When RhCuGa₆ (space group #65) is calculated with DFT (r2SCAN), the reflectance at 450 nm is 60 %, the reflectance at 550 nm is 58 %, the reflectance at 633 nm is 66 % and the reflectance at 650 nm is 67 %.